Calculations on double perovskite Ca₂CoReO₆ with PBEsol+DMFT at 600 K with no U on the anions yield a photon energy at which an insulator's absorption reaches 5 per μm by DMFT of 1.5 eV, an absorption coefficient at 633 nm by DMFT of 18.7 per μm, a reflectance at 633 nm by DMFT of 30 %, a gap of the paramagnet in DMFT's optics of 1.2 eV and a solar absorptance of an insulator's 200 nm film by DMFT of 62 %.
Calculations on CoP2O6 (C2/c) with PBEsol+DMFT at 600 K with no U on the anions yield a photon energy at which an insulator's absorption reaches 5 per μm by DMFT of 6.2 eV, an absorption coefficient at 633 nm by DMFT of 0.0 per μm, a reflectance at 633 nm by DMFT of 7 %, a gap of the paramagnet in DMFT's optics of 4.3 eV and a solar absorptance of an insulator's 200 nm film by DMFT of 0.00 %.
With r²SCAN+DMFT at 600 K with no U on the anions, we obtain for TbNi(SO4)(OH)3 (Pnma) (remark: 4f levels left out) a photon energy at which an insulator's absorption reaches 5 per μm by DMFT of 6.5 eV, a solar absorptance of an insulator's 200 nm film by DMFT of 0.00 %, an absorption coefficient at 633 nm by DMFT of 0.0 per μm, a reflectance at 633 nm by DMFT of 7 % and a gap of the paramagnet in DMFT's optics of 4.5 eV.
Calculations on BaMn₂O₄ (P2₁/m) with PBEsol+DMFT at 600 K with no U on the anions yield a photon energy at which an insulator's absorption reaches 5 per μm by DMFT of 2.7 eV, an absorption coefficient at 633 nm by DMFT of 1.2 per μm, a reflectance at 633 nm by DMFT of 16 %, a gap of the paramagnet in DMFT's optics of 1.3 eV and a solar absorptance of an insulator's 200 nm film by DMFT of 23 %.
Calculations on Fe₂GeO₅ (P1̄) with PBEsol+DMFT at 600 K with no U on the anions yield a photon energy at which an insulator's absorption reaches 5 per μm by DMFT of 3.5 eV, an absorption coefficient at 633 nm by DMFT of 0.0 per μm, a reflectance at 633 nm by DMFT of 11 %, a gap of the paramagnet in DMFT's optics of 2.8 eV and a solar absorptance of a 200 nm film by DMFT of 3.1 %.
Calculations on TbCrGeO₅ (Pbam) with r²SCAN+DMFT at 600 K with no U on the anions (remark: 4f levels left out) yield a photon energy at which an insulator's absorption reaches 5 per μm by DMFT of 3.5 eV, a solar absorptance of an insulator's 200 nm film by DMFT of 9 %, an absorption coefficient at 633 nm by DMFT of 0.0 per μm, a reflectance at 633 nm by DMFT of 14 % and a gap of the paramagnet in DMFT's optics of 2.2 eV.
With r²SCAN+DMFT at 600 K with no U on the anions, we obtain for SrNi2V2O8 (I41cd) a photon energy at which an insulator's absorption reaches 5 per μm by DMFT of 3.0 eV, a solar absorptance of a 200 nm film by DMFT of 4.9 %, an absorption coefficient at 633 nm by DMFT of 0.0 per μm, a reflectance at 633 nm by DMFT of 15 % and a gap of the paramagnet in DMFT's optics of 3.0 eV.
With PBEsol+DMFT at 600 K with no U on the anions, we obtain for FeIn(BO₃)₂ (R3̄) a photon energy at which an insulator's absorption reaches 5 per μm by DMFT of 4.0 eV, an absorption coefficient at 633 nm by DMFT of 0.0 per μm, a reflectance at 633 nm by DMFT of 10 %, a gap of the paramagnet in DMFT's optics of 3.2 eV and a solar absorptance of a 200 nm film by DMFT of 0.6 %.
Calculations on melilite-type Ca₂CoSi₂O₇ with PBEsol+DMFT at 600 K with no U on the anions yield a photon energy at which an insulator's absorption reaches 5 per μm by DMFT of 5.2 eV, an absorption coefficient at 633 nm by DMFT of 0.0 per μm, a reflectance at 633 nm by DMFT of 8 %, a gap of the paramagnet in DMFT's optics of 3.1 eV and a solar absorptance of an insulator's 200 nm film by DMFT of 0.00 %.
With PBEsol+DMFT at 600 K with no U on the anions, we obtain for Y₂FeSbO₇ (Imma) a photon energy at which an insulator's absorption reaches 5 per μm by DMFT of 3.7 eV, an absorption coefficient at 633 nm by DMFT of 0.5 per μm, a reflectance at 633 nm by DMFT of 14 %, a gap of the paramagnet in DMFT's optics of 1.4 eV and a solar absorptance of an insulator's 200 nm film by DMFT of 13 %.
Calculations on Ni₂GeO₄ (Fd3̄m) with r²SCAN+DMFT at 600 K with no U on the anions yield a photon energy at which an insulator's absorption reaches 5 per μm by DMFT of 3.8 eV, a solar absorptance of an insulator's 200 nm film by DMFT of 3 %, an absorption coefficient at 633 nm by DMFT of 0.0 per μm, a reflectance at 633 nm by DMFT of 12 % and a gap of the paramagnet in DMFT's optics of 2.4 eV.